AlAs0.0625Sb0.9375/GaAs0.0625Sb0.9375 on GaSb(110) was studied in HSE06 + SOC, where its electron barrier from AlAs₀.₀₆₂₅Sb₀.₉₃₇₅ into GaAs₀.₀₆₂₅Sb₀.₉₃₇₅ equals -0.544 eV, its hole barrier from AlAs₀.₀₆₂₅Sb₀.₉₃₇₅ into GaAs₀.₀₆₂₅Sb₀.₉₃₇₅ equals -0.456 eV, its theoretical band gap of AlAs₀.₀₆₂₅Sb₀.₉₃₇₅ equals 1.481 eV and its theoretical band gap of GaAs₀.₀₆₂₅Sb₀.₉₃₇₅ equals 0.481 eV.

Within HSE06 + SOC, AlAsSb (12.5% Sb)/AlGaAs (75% Al) on GaAs(110) is found to have an electron barrier from AlAs₀.₈₇₅Sb₀.₁₂₅ into Al₀.₇₅Ga₀.₂₅As of 0.190 eV, a hole barrier from AlAs₀.₈₇₅Sb₀.₁₂₅ into Al₀.₇₅Ga₀.₂₅As of 0.165 eV, a theoretical band gap of AlAs₀.₈₇₅Sb₀.₁₂₅ of 1.599 eV and a theoretical band gap of Al₀.₇₅Ga₀.₂₅As of 1.954 eV.

Within HSE06 + SOC, CdTe/HgCdTe (68.75% Hg) on CdTe(110) is found to have an electron barrier from CdTe into Hg₀.₆₈₇₅Cd₀.₃₁₂₅Te of -0.825 eV, a hole barrier from CdTe into Hg₀.₆₈₇₅Cd₀.₃₁₂₅Te of -0.335 eV, a theoretical band gap of CdTe of 1.266 eV and a theoretical band gap of Hg₀.₆₈₇₅Cd₀.₃₁₂₅Te of 0.107 eV.

YScO₃/PbZr₀.₅Ti₀.₅O₃ on YScO₃(001) was studied in a dielectric-dependent hybrid + SOC (remark: this method failed a lab check: barrier for electrons), where its electron barrier from YScO₃ into PbZr₀.₅Ti₀.₅O₃ equals -2.747 eV.

Within HSE06 + SOC, In0.625Ga0.375As0.75P0.25/InP on InP(001) is found to have an electron barrier from In₀.₆₂₅Ga₀.₃₇₅As₀.₇₅P₀.₂₅ into InP of 0.255 eV, a hole barrier from In₀.₆₂₅Ga₀.₃₇₅As₀.₇₅P₀.₂₅ into InP of 0.365 eV, a theoretical band gap of In₀.₆₂₅Ga₀.₃₇₅As₀.₇₅P₀.₂₅ of 0.764 eV and a theoretical band gap of InP of 1.384 eV.

GaAsP (50% P)/AlAsP (62.5% P) on AlAs₀.₃₇₅P₀.₆₂₅(001) was studied in HSE06 + SOC, where its electron barrier from GaAs₀.₅P₀.₅ into AlAs₀.₃₇₅P₀.₆₂₅ equals -0.579 eV, its hole barrier from GaAs₀.₅P₀.₅ into AlAs₀.₃₇₅P₀.₆₂₅ equals 0.647 eV, its theoretical band gap of GaAs₀.₅P₀.₅ equals 2.010 eV and its theoretical band gap of AlAs₀.₃₇₅P₀.₆₂₅ equals 2.078 eV.

CdTe/HgCdTe (31.25% Hg) on CdTe(110) was studied in HSE06 + SOC, where its electron barrier from CdTe into Hg₀.₃₁₂₅Cd₀.₆₈₇₅Te equals -0.403 eV, its hole barrier from CdTe into Hg₀.₃₁₂₅Cd₀.₆₈₇₅Te equals -0.167 eV, its theoretical band gap of CdTe equals 1.266 eV and its theoretical band gap of Hg₀.₃₁₂₅Cd₀.₆₈₇₅Te equals 0.696 eV.

Within HSE06 + SOC, HgMgSe (25% Hg)/HgCdSe (25% Hg) on InP(001) is found to have an electron barrier from Hg₀.₂₅Mg₀.₇₅Se into Hg₀.₂₅Cd₀.₇₅Se of -0.780 eV, a hole barrier from Hg₀.₂₅Mg₀.₇₅Se into Hg₀.₂₅Cd₀.₇₅Se of -0.544 eV, a theoretical band gap of Hg₀.₂₅Mg₀.₇₅Se of 2.165 eV and a theoretical band gap of Hg₀.₂₅Cd₀.₇₅Se of 0.841 eV.

Within HSE06 + SOC, InAsP (56.25% P)/In₀.₆₂₅Al₀.₃₇₅As₀.₆₂₅P₀.₃₇₅ on InP(001) is found to have an electron barrier from InAs₀.₄₃₇₅P₀.₅₆₂₅ into In₀.₆₂₅Al₀.₃₇₅As₀.₆₂₅P₀.₃₇₅ of 0.411 eV, a hole barrier from InAs₀.₄₃₇₅P₀.₅₆₂₅ into In₀.₆₂₅Al₀.₃₇₅As₀.₆₂₅P₀.₃₇₅ of 0.164 eV, a theoretical band gap of InAs₀.₄₃₇₅P₀.₅₆₂₅ of 0.896 eV and a theoretical band gap of In₀.₆₂₅Al₀.₃₇₅As₀.₆₂₅P₀.₃₇₅ of 1.472 eV.

Within HSE06 + SOC, GaSb/In₀.₆₂₅Ga₀.₃₇₅As₀.₈₁₂₅Sb₀.₁₈₇₅ on GaSb(001) is found to have an electron barrier from GaSb into In₀.₆₂₅Ga₀.₃₇₅As₀.₈₁₂₅Sb₀.₁₈₇₅ of -0.797 eV, a hole barrier from GaSb into In₀.₆₂₅Ga₀.₃₇₅As₀.₈₁₂₅Sb₀.₁₈₇₅ of 0.331 eV, a theoretical band gap of GaSb of 0.589 eV and a theoretical band gap of In₀.₆₂₅Ga₀.₃₇₅As₀.₈₁₂₅Sb₀.₁₈₇₅ of 0.123 eV.

InAsSb (81.25% Sb)/InSb on InAs₀.₁₈₇₅Sb₀.₈₁₂₅(001) was studied in HSE06 + SOC (remark: a layer has next to no gap), where its electron barrier from InAs₀.₁₈₇₅Sb₀.₈₁₂₅ into InSb equals 0.237 eV, its hole barrier from InAs₀.₁₈₇₅Sb₀.₈₁₂₅ into InSb equals -0.119 eV, its theoretical band gap of InAs₀.₁₈₇₅Sb₀.₈₁₂₅ equals -0.016 eV and its theoretical band gap of InSb equals 0.102 eV.

Within HSE06 + SOC, In0.875Al0.125P/In0.6875Al0.25Ga0.0625As on InP(001) is found to have an electron barrier from In₀.₈₇₅Al₀.₁₂₅P into In₀.₆₈₇₅Al₀.₂₅Ga₀.₀₆₂₅As of -0.289 eV, a hole barrier from In₀.₈₇₅Al₀.₁₂₅P into In₀.₆₈₇₅Al₀.₂₅Ga₀.₀₆₂₅As of -0.373 eV, a theoretical band gap of In₀.₈₇₅Al₀.₁₂₅P of 1.573 eV and a theoretical band gap of In₀.₆₈₇₅Al₀.₂₅Ga₀.₀₆₂₅As of 0.911 eV.

Within a dielectric-dependent hybrid + SOC, LaGa₀.₂₅Y₀.₇₅O₃/SrHfO₃ on BaHf₀.₂₅Ti₀.₇₅O₃(001) (remark: this method failed a lab check: barrier for electrons) is found to have an electron barrier from LaGa₀.₂₅Y₀.₇₅O₃ into SrHfO₃ of -0.495 eV.

Sr₀.₅Pb₀.₅Sn₀.₇₅Ti₀.₂₅O₃/KTaO₃ on KTaO₃(001) was studied in a dielectric-dependent hybrid + SOC (remark: this method failed a lab check: barrier for electrons), where its electron barrier from Sr₀.₅Pb₀.₅Sn₀.₇₅Ti₀.₂₅O₃ into KTaO₃ equals -1.051 eV.

Within HSE06 + SOC, GaAs/GaAs₀.₈₁₂₅P₀.₀₆₂₅Sb₀.₁₂₅ on In₀.₃₁₂₅Al₀.₆₈₇₅P(001) is found to have an electron barrier from GaAs into GaAs₀.₈₁₂₅P₀.₀₆₂₅Sb₀.₁₂₅ of 0.001 eV, a hole barrier from GaAs into GaAs₀.₈₁₂₅P₀.₀₆₂₅Sb₀.₁₂₅ of -0.199 eV, a theoretical band gap of GaAs of 1.363 eV and a theoretical band gap of GaAs₀.₈₁₂₅P₀.₀₆₂₅Sb₀.₁₂₅ of 1.164 eV.

ZnMgS (50% Zn)/GaAsP (87.5% P) on GaAs₀.₁₂₅P₀.₈₇₅(110) was studied in HSE06 + SOC (remark: this method failed a lab check: barrier for electrons), where its electron barrier from Zn₀.₅Mg₀.₅S into GaAs₀.₁₂₅P₀.₈₇₅ equals -0.155 eV.

InAs/In₀.₁₈₇₅Ga₀.₈₁₂₅As₀.₁₈₇₅Sb₀.₈₁₂₅ on GaP₀.₁₂₅Sb₀.₈₇₅(001) was studied in HSE06 + SOC, where its electron barrier from InAs into In₀.₁₈₇₅Ga₀.₈₁₂₅As₀.₁₈₇₅Sb₀.₈₁₂₅ equals 0.644 eV, its hole barrier from InAs into In₀.₁₈₇₅Ga₀.₈₁₂₅As₀.₁₈₇₅Sb₀.₈₁₂₅ equals -0.568 eV, its theoretical band gap of InAs equals 0.310 eV and its theoretical band gap of In₀.₁₈₇₅Ga₀.₈₁₂₅As₀.₁₈₇₅Sb₀.₈₁₂₅ equals 0.386 eV.

Within a dielectric-dependent hybrid + SOC, Sr0.5Pb0.5Hf0.75Ge0.25O3/SrZr0.25Sn0.75O3 on Sr0.5Pb0.5Hf0.75Ge0.25O3(001) (remark: this method failed a lab check: barrier for electrons) is found to have an electron barrier from Sr₀.₅Pb₀.₅Hf₀.₇₅Ge₀.₂₅O₃ into SrZr₀.₂₅Sn₀.₇₅O₃ of -0.036 eV.

Within HSE06 + SOC, InAsP (75% P)/InAlAs (18.75% In) on InP(001) is found to have an electron barrier from InAs₀.₂₅P₀.₇₅ into In₀.₁₈₇₅Al₀.₈₁₂₅As of 0.598 eV, a hole barrier from InAs₀.₂₅P₀.₇₅ into In₀.₁₈₇₅Al₀.₈₁₂₅As of 0.061 eV, a theoretical band gap of InAs₀.₂₅P₀.₇₅ of 1.094 eV and a theoretical band gap of In₀.₁₈₇₅Al₀.₈₁₂₅As of 1.753 eV.

Within a dielectric-dependent hybrid + SOC, SrTiO₃/Y₀.₅Bi₀.₅GaO₃ on Y₀.₅Bi₀.₅GaO₃(001) (remark: this method failed a lab check: barrier for electrons) is found to have an electron barrier from SrTiO₃ into Y₀.₅Bi₀.₅GaO₃ of 1.488 eV.

Within HSE06 + SOC, Hg₀.₂₅Cd₀.₅₆₂₅Mg₀.₁₈₇₅S₀.₆₈₇₅Se₀.₃₁₂₅/Zn₀.₀₆₂₅Mg₀.₉₃₇₅S₀.₂₅Se₀.₇₅ on MgS₀.₁₂₅Se₀.₈₇₅(001) is found to have an electron barrier from Hg₀.₂₅Cd₀.₅₆₂₅Mg₀.₁₈₇₅S₀.₆₈₇₅Se₀.₃₁₂₅ into Zn₀.₀₆₂₅Mg₀.₉₃₇₅S₀.₂₅Se₀.₇₅ of 1.338 eV, a hole barrier from Hg₀.₂₅Cd₀.₅₆₂₅Mg₀.₁₈₇₅S₀.₆₈₇₅Se₀.₃₁₂₅ into Zn₀.₀₆₂₅Mg₀.₉₃₇₅S₀.₂₅Se₀.₇₅ of 0.474 eV, a theoretical band gap of Hg₀.₂₅Cd₀.₅₆₂₅Mg₀.₁₈₇₅S₀.₆₈₇₅Se₀.₃₁₂₅ of 1.671 eV and a theoretical band gap of Zn₀.₀₆₂₅Mg₀.₉₃₇₅S₀.₂₅Se₀.₇₅ of 3.483 eV.

Hg₀.₅Zn₀.₃₁₂₅Mg₀.₁₈₇₅S/Zn₀.₆₈₇₅Cd₀.₃₁₂₅S₀.₁₂₅Se₀.₈₇₅ on GaAs(001) was studied in HSE06 + SOC, where its electron barrier from Hg₀.₅Zn₀.₃₁₂₅Mg₀.₁₈₇₅S into Zn₀.₆₈₇₅Cd₀.₃₁₂₅S₀.₁₂₅Se₀.₈₇₅ equals 0.651 eV, its hole barrier from Hg₀.₅Zn₀.₃₁₂₅Mg₀.₁₈₇₅S into Zn₀.₆₈₇₅Cd₀.₃₁₂₅S₀.₁₂₅Se₀.₈₇₅ equals -0.420 eV, its theoretical band gap of Hg₀.₅Zn₀.₃₁₂₅Mg₀.₁₈₇₅S equals 1.733 eV and its theoretical band gap of Zn₀.₆₈₇₅Cd₀.₃₁₂₅S₀.₁₂₅Se₀.₈₇₅ equals 1.963 eV.

Al0.4375Ga0.5625As0.4375Sb0.5625/In0.5625Al0.125Ga0.3125As on InP(001) was studied in HSE06 + SOC, where its electron barrier from Al₀.₄₃₇₅Ga₀.₅₆₂₅As₀.₄₃₇₅Sb₀.₅₆₂₅ into In₀.₅₆₂₅Al₀.₁₂₅Ga₀.₃₁₂₅As equals -0.825 eV, its hole barrier from Al₀.₄₃₇₅Ga₀.₅₆₂₅As₀.₄₃₇₅Sb₀.₅₆₂₅ into In₀.₅₆₂₅Al₀.₁₂₅Ga₀.₃₁₂₅As equals 0.312 eV, its theoretical band gap of Al₀.₄₃₇₅Ga₀.₅₆₂₅As₀.₄₃₇₅Sb₀.₅₆₂₅ equals 1.284 eV and its theoretical band gap of In₀.₅₆₂₅Al₀.₁₂₅Ga₀.₃₁₂₅As equals 0.771 eV.

Si/Ge on Si₀.₅Ge₀.₅(110) was studied in HSE06 + SOC, where its electron barrier from Si into Ge equals 0.392 eV, its hole barrier from Si into Ge equals -0.819 eV, its theoretical band gap of Si equals 0.975 eV and its theoretical band gap of Ge equals 0.548 eV. Measurements on the interface of Si with Ge find a conduction band offset of 0.05 eV (in size, (001) face, Ge deposited by CVD on (001) Si, probably not pseudomorphic, reverse-bias capacitance) and a valence band offset of 0.21 eV (in size, capacitance-voltage).

Within a dielectric-dependent hybrid + SOC, La0.5Bi0.5LuO3/BaZr0.5Sn0.5O3 on LaLuO3(001) (remark: this method failed a lab check: barrier for electrons) is found to have an electron barrier from La₀.₅Bi₀.₅LuO₃ into BaZr₀.₅Sn₀.₅O₃ of 1.221 eV.

Si/SiGe (15.625% Ge) on Si₀.₇₅Ge₀.₂₅(001) was studied in HSE06 + SOC, where its electron barrier from Si into Si₀.₈₄₃₇₅Ge₀.₁₅₆₂₅ equals 0.127 eV, its hole barrier from Si into Si₀.₈₄₃₇₅Ge₀.₁₅₆₂₅ equals -0.078 eV, its theoretical band gap of Si equals 0.961 eV and its theoretical band gap of Si₀.₈₄₃₇₅Ge₀.₁₅₆₂₅ equals 1.009 eV.

Within HSE06 + SOC, GaAsSb (87.5% Sb)/GaSb on GaAs₀.₁₂₅Sb₀.₈₇₅(001) is found to have an electron barrier from GaAs₀.₁₂₅Sb₀.₈₇₅ into GaSb of 0.171 eV, a hole barrier from GaAs₀.₁₂₅Sb₀.₈₇₅ into GaSb of -0.100 eV, a theoretical band gap of GaAs₀.₁₂₅Sb₀.₈₇₅ of 0.570 eV and a theoretical band gap of GaSb of 0.640 eV.

Within a dielectric-dependent hybrid + SOC, LaScO₃/BaSnO₃ on LaScO₃(001) (remark: this method failed a lab check: barrier for electrons) is found to have an electron barrier from LaScO₃ into BaSnO₃ of -3.264 eV.

Within a dielectric-dependent hybrid + SOC, AgTaO₃/Sr₀.₅Ca₀.₅Hf₀.₅Sn₀.₅O₃ on AgTaO₃(001) (remark: this method failed a lab check: barrier for electrons) is found to have an electron barrier from AgTaO₃ into Sr₀.₅Ca₀.₅Hf₀.₅Sn₀.₅O₃ of 2.461 eV.

Al0.8125Ga0.1875P/AlP on GaP0.9375Sb0.0625(001) was studied in HSE06 + SOC, where its electron barrier from Al₀.₈₁₂₅Ga₀.₁₈₇₅P into AlP equals -0.101 eV, its hole barrier from Al₀.₈₁₂₅Ga₀.₁₈₇₅P into AlP equals 0.116 eV, its theoretical band gap of Al₀.₈₁₂₅Ga₀.₁₈₇₅P equals 2.212 eV and its theoretical band gap of AlP equals 2.227 eV.

Within HSE06 + SOC, In0.9375Ga0.0625P/AlAs0.9375P0.0625 on GaAs0.6875Sb0.3125(001) is found to have an electron barrier from In₀.₉₃₇₅Ga₀.₀₆₂₅P into AlAs₀.₉₃₇₅P₀.₀₆₂₅ of 0.281 eV, a hole barrier from In₀.₉₃₇₅Ga₀.₀₆₂₅P into AlAs₀.₉₃₇₅P₀.₀₆₂₅ of 0.050 eV, a theoretical band gap of In₀.₉₃₇₅Ga₀.₀₆₂₅P of 1.429 eV and a theoretical band gap of AlAs₀.₉₃₇₅P₀.₀₆₂₅ of 1.759 eV.

CdSTe (31.25% Te)/HgCdSe (25% Hg) on GaSb(001) was studied in HSE06 + SOC, where its electron barrier from CdS₀.₆₈₇₅Te₀.₃₁₂₅ into Hg₀.₂₅Cd₀.₇₅Se equals -0.497 eV, its hole barrier from CdS₀.₆₈₇₅Te₀.₃₁₂₅ into Hg₀.₂₅Cd₀.₇₅Se equals 0.118 eV, its theoretical band gap of CdS₀.₆₈₇₅Te₀.₃₁₂₅ equals 1.298 eV and its theoretical band gap of Hg₀.₂₅Cd₀.₇₅Se equals 0.918 eV.